First-principles data

- Al3 Co2 Fe2 Si1 [No. 123], P4/mmm order with 25% unlike pairs: PBEsol+DMFT largest lasting moment of a d shell in the paramagnet 0.446 μB, largest instantaneous moment of a d shell 1.664 μB, mass enhancement of the quasiparticles 1.508
- V3Se4 [P-1], -1.5% uniaxial strain along [001]: PBEsol+DMFT largest lasting moment of a d shell in the paramagnet 2.163 μB, largest instantaneous moment of a d shell 2.584 μB
- Cu2 Mn1 Rh5 [No. 139]: PBEsol+DMFT largest lasting moment of a d shell in the paramagnet 3.239 μB, largest instantaneous moment of a d shell 3.521 μB
- As1 Ba1 Mn2 P1 [No. 107]: PBEsol+DMFT largest lasting moment of a d shell in the paramagnet 1.815 μB, largest instantaneous moment of a d shell 2.561 μB
- MnAgCuAl [F-43m], -1% biaxial strain in the (001) plane: PBEsol+DMFT largest lasting moment of a d shell in the paramagnet 3.478 μB, largest instantaneous moment of a d shell 3.618 μB
- LaCuO3 [R-3c], -3% uniaxial strain along [0001], other dimensions held: PBEsol+DMFT largest lasting moment of a d shell in the paramagnet 0.107 μB, largest instantaneous moment of a d shell 0.941 μB, mass enhancement of the quasiparticles 1.312
- Ti2MnAu2CoAl2 [P-4m2]: PBEsol+DMFT largest lasting moment of a d shell in the paramagnet 0.987 μB, largest instantaneous moment of a d shell 2.196 μB, mass enhancement of the quasiparticles 1.719
- Se1 Sn2 Ta1 Te7 V1 [No. 6], at 4 GPa: PBEsol+DMFT largest lasting moment of a d shell in the paramagnet 0.992 μB, largest instantaneous moment of a d shell 2.133 μB, mass enhancement of the quasiparticles 1.388